First-principles data

Within RPBE at r2SCAN's lattice, an interstitial O atom adjacent to Pt on a lattice site in Si (charge -1, Cs symmetry, local vibrational mode: the highest of 2, an asymmetric Si-O-Si stretch) is found to have a harmonic wavenumber for a supercell of 64 lattice sites with single-k-point sampling of 1059 cm^-1.
Within r2SCAN+rVV10, the band of the bend of CH bonded to two C and Hf (mixed with the C-C stretch of CH bonded to two C and Hf; the 2nd highest in wavenumber of 5 such; 2 modes per cell) at the reacting site before the step O-H* + O-Hf(C5H5)(NMe2)2* → (O)2Hf(C5H5)(NMe2)* + HNMe2 (earlier: HfCp(NMe2)3 binds at O-H and loses NMe2 as HNMe2) on a-SiO$_2$ (4.1 OH/nm²) (lateral cell size 1.5 nm²) (remark: such values missed their lab check in r2SCAN+rVV10; one small patch, and a learned potential made the glass) is found to have an intensity-weighted centroid of the harmonic frequencies of 1086 cm^-1.